First-principles data

crystal	system	method	remark	result
CHNC(CH3)NC adsorbed on Rh(111)	-	rev-vdW-DF2	-	total net Bader charge summed over the adsorbate atoms -0.54 e; adsorption-induced work function change at a coverage of one adsorbate per 1.01 nm² -0.76 eV; highest adsorbate normal-mode frequency (harmonic approximation) 3069 1/cm
XeF2 on the 2×1 reconstructed Si(100) surface terminated by one H per dimer atom	molecular adsorbate, areal density 0.85 nm⁻²	r2SCAN+rVV10	at best metastable, as a reacted form is lower in r2SCAN+rVV10	q_ads (Bader, net) -0.03 e; adsorbate-induced shift of the vacuum level -0.01 eV
AlO adsorbed on the Mo(321) surface	-	rev-vdW-DF2	-	total net Bader charge summed over the adsorbate atoms -0.36 e; adsorption-induced work function change at a coverage of one adsorbate per 1.11 nm² 0.05 eV; highest adsorbate normal-mode frequency (harmonic approximation) 564 1/cm
NO at the OH-terminated 4H-SiC(0001) surface, one OH per topmost Si	molecular adsorbate, areal density 1.02 nm⁻²	r2SCAN+rVV10	an idealized termination	q_ads (Bader, net) 0.00 e; adsorbate-induced shift of the vacuum level -0.03 eV; absolute net spin population of the adsorbate from Hirshfeld analysis 0.97 μB
Ti(cyclo[CCHCHCHCH])(CH3)2Cp adsorbed on Al-terminated Al3Ti(110)	-	rev-vdW-DF2	-	total net Bader charge summed over the adsorbate atoms -0.98 e; adsorption-induced work function change at a coverage of one adsorbate per 1.87 nm² -0.28 eV; highest adsorbate normal-mode frequency (harmonic approximation) 3158 1/cm
CHCHCHCHCH* on Si-terminated CoSi2(111)	-	rev-vdW-DF2	-	total net Bader charge summed over the adsorbate atoms -1.72 e; adsorption-induced work function change at a coverage of one adsorbate per 1.12 nm² -0.55 eV; highest adsorbate normal-mode frequency (harmonic approximation) 3056 1/cm
atomic H adsorbed on amorphous SiO2 with 2.1 OSiMe3 and 2.1 OH per nm²	0.69/nm² coverage	r2SCAN+rVV10	one small patch, and a learned potential made the glass; the surface is metastable, as it has a lower form; at best metastable, as a reacted form is lower in r2SCAN+rVV10	q_ads (Bader, net) 0.01 e; adsorbate-induced shift of the vacuum level 0.00 eV; absolute net spin population of the adsorbate from Hirshfeld analysis 0.84 μB
CHCO adsorbed on the Ru(0001) surface precovered with 11.8 × 10^14 O atoms/cm²	1.02 nm² of surface per periodic cell	rev-vdW-DF2	an adsorbed state may be short-lived	total net Bader charge summed over the adsorbate atoms -0.06 e; adsorbate-induced work function change -0.52 eV; highest adsorbate normal-mode frequency (harmonic approximation) 2958 1/cm
CoO(CH2CHCH2) adsorbed on the Co(0001) surface	-	rev-vdW-DF2	-	total net Bader charge summed over the adsorbate atoms -1.01 e; adsorption-induced work function change at a coverage of one adsorbate per 0.85 nm² -0.93 eV; highest adsorbate normal-mode frequency (harmonic approximation) 3077 1/cm
SiClI2 adsorbed at the (011) face of PtSi with Si termination (axis convention b < a < c)	-	rev-vdW-DF2	a bond is so stretched that an adsorbate may be little more than its pieces	total net Bader charge summed over the adsorbate atoms -0.67 e; adsorption-induced work function change at a coverage of one adsorbate per 1.58 nm² -0.32 eV; highest adsorbate normal-mode frequency (harmonic approximation) 283 1/cm
WOCl4 adsorbed on bare TiN(100)	coverage 0.86 per nm², intact	r2SCAN+rVV10	-	q_ads (Bader, net) -1.29 e; work function shift upon adsorption 2.05 eV
hexafluorobutadiene adsorbed on β-Si3N4(0001) with 6.0 NH2 and 6.0 NH per nm²	molecular adsorbate, areal density 0.67 nm⁻²	r2SCAN+rVV10	-	q_ads (Bader, net) -0.04 e; adsorbate-induced shift of the vacuum level 0.08 eV
C2H5 adsorbed on Al-terminated RuAl(100) with 9.3 × 10¹⁴ atoms/cm² of predeposited Al	1.07 nm² of surface per periodic cell	rev-vdW-DF2	-	total net Bader charge summed over the adsorbate atoms -0.69 e; adsorbate-induced work function change -0.04 eV; highest adsorbate normal-mode frequency (harmonic approximation) 2964 1/cm
CF4 adsorbate on a clean NiSi(010) substrate, space group Pnma (No. 62, standard setting), b shortest	molecular adsorbate, areal density 0.89 nm⁻²	r2SCAN+rVV10	the thin slab distorts; the surface is metastable, as it has a lower form	q_ads (Bader, net) -0.04 e; work function shift upon adsorption -0.12 eV
CH3CH2OH adsorbed on the Ir(111) surface precovered with 11.6 × 10^14 F atoms/cm²	1.03 nm² of surface per periodic cell	rev-vdW-DF2	-	total net Bader charge summed over the adsorbate atoms 0.36 e; adsorbate-induced work function change -1.27 eV; highest adsorbate normal-mode frequency (harmonic approximation) 3061 1/cm
Zr(NMe2)4 adsorbed on amorphous Al2O3 with 7.2 OH per nm²	molecular adsorbate, areal density 0.45 nm⁻²	r2SCAN+rVV10	one small patch, and a learned potential made the glass; the surface is metastable, as it has a lower form; at best metastable, as a reacted form is lower in r2SCAN+rVV10	q_ads (Bader, net) 0.04 e; adsorbate-induced shift of the vacuum level -0.38 eV
NH3 on bare tetragonal rutile GeO2(110)	molecular adsorbate, areal density 0.93 nm⁻²	r2SCAN+rVV10	-	q_ads (Bader, net) 0.20 e; adsorbate-induced shift of the vacuum level -1.00 eV
C2H5 adsorbed on Si-terminated C49-TiSi2(021) (axes a < c < b)	-	rev-vdW-DF2	-	total net Bader charge summed over the adsorbate atoms -0.65 e; adsorption-induced work function change at a coverage of one adsorbate per 1.36 nm² -0.31 eV; highest adsorbate normal-mode frequency (harmonic approximation) 3005 1/cm
CH3N(C)CH2CNCH adsorbed on the Ni(111) surface	-	rev-vdW-DF2	-	total net Bader charge summed over the adsorbate atoms -0.82 e; adsorption-induced work function change at a coverage of one adsorbate per 0.85 nm² -1.25 eV; highest adsorbate normal-mode frequency (harmonic approximation) 3045 1/cm
H2O2 on hydroxyl-covered rutile SnO2 (110) with μ1-OH and bridging OH densities of 4.7 and 4.7 nm⁻², respectively	molecular adsorbate, areal density 0.78 nm⁻²	r2SCAN+rVV10	-	q_ads (Bader, net) -0.02 e; adsorbate-induced shift of the vacuum level 0.49 eV
Al(CH3) adsorbed on the W(110) surface	-	rev-vdW-DF2	-	total net Bader charge summed over the adsorbate atoms 0.72 e; adsorption-induced work function change at a coverage of one adsorbate per 1.14 nm² -0.14 eV; highest adsorbate normal-mode frequency (harmonic approximation) 3020 1/cm
TaH2* on Si-terminated TaSi2(10-12)	-	rev-vdW-DF2	the surface itself rearranges	total net Bader charge summed over the adsorbate atoms -0.07 e; adsorption-induced work function change at a coverage of one adsorbate per 1.53 nm² -0.27 eV; highest adsorbate normal-mode frequency (harmonic approximation) 1303 1/cm
adsorbed SiCl4 on clean GaAs(110)	molecular adsorbate, areal density 0.74 nm⁻²	r2SCAN+rVV10	at best metastable, as a reacted form is lower in r2SCAN+rVV10	q_ads (Bader, net) -0.02 e; adsorbate-induced shift of the vacuum level -0.30 eV
benzotriazole adsorbed on hydroxylated anatase TiO2(001), with 4.7 terminal OH per nm²	molecular adsorbate, areal density 0.78 nm⁻²	r2SCAN+rVV10	the real surface's reconstruction is left out	q_ads (Bader, net) 0.09 e; adsorbate-induced shift of the vacuum level -0.77 eV
HBr adsorption on GaN(0001) covered by OH on 0.75 and H2O on 0.25 of the top Ga atoms	molecular adsorbate, areal density 0.95 nm⁻²	r2SCAN+rVV10	the slab has an unscreened polarization field; the surface is metastable, as it has a lower form; at best metastable, as a reacted form is lower in r2SCAN+rVV10	q_ads (Bader, net) -0.01 e; adsorbate-induced shift of the vacuum level 0.25 eV
pyridine adsorbed on Si0.5Ge0.5(100)-(2×1), with one H on each dimer atom	molecular adsorbate, areal density 0.82 nm⁻²	r2SCAN+rVV10	one random arrangement of the alloy	q_ads (Bader, net) 0.00 e; adsorbate-induced shift of the vacuum level -0.74 eV